Calculated properties

Crystal; Symmetry; System; Functional; Remark; Specific surface energy [J m-2]
RbK5As2; P3m1, trigonal; (11-20) facet, 5.8 Å film; PET-OMAD-S (machine-learned potential); -; 0.16
Zr2FeIn; P4/mmm; (110) surface, 6.7 Å film; r²SCAN; doubtful; 1.53
SnPtGe; F-43m, cubic; (110) facet, 6.6 Å film; r2SCAN+SOC; -; 0.75
CrIr5; P-62m; (10-10) surface, 8.1 Å film; PBEsol; -; 3.71
AgTlS; Pnma, orthorhombic; (010) facet, 6.5 Å film; PBEsol; -; 0.33
MnFeB2; Amm2, orthorhombic; (010) facet, 8.7 Å film; r2SCAN+rVV10; -; 3.64
Hf6Al2N; Fm-3m, cubic; (111) facet, 5.0 Å film; r²SCAN; -; 1.93
MgLa2VO6; R-3, rhombohedral; (11-20) facet, 5.5 Å film; PBEsol; -; 1.00
Y2Ti2O5S2 (YTOS); I4/mmm, tetragonal; (101) facet, 3.7 Å film; r2SCAN+rVV10; -; 0.92
ScPd4As2; P42/mnm, tetragonal; (001) facet, 4.0 Å film; HSE06; doubtful: it includes the strain energy of another functional's geometry; 1.16
TaNbNi; Fddd; (100) surface, 7.5 Å film; MACE-MPA-0 (machine-learned potential); -; 2.17
Li2Ba2SbBi; P-6m2, hexagonal; (11-20) facet, 9.8 Å film; PBEsol; -; 0.66
WPd3; Pmmn, orthorhombic; (100) facet, 6.8 Å film; HSE06; doubtful: it includes the strain energy of another functional's geometry; 2.07
Sc5ZrAu4; P4/mmm, tetragonal; (110) facet, 4.7 Å film; r²SCAN; -; 1.20
Hf3NbCN2; Imm2, orthorhombic; (010) facet, 11.3 Å film; PET-MAD-S 1.6 (machine-learned potential); -; 1.79
RuNi5Al6; Cmmm, orthorhombic; (010) facet, 6.1 Å film; r²SCAN; -; 1.84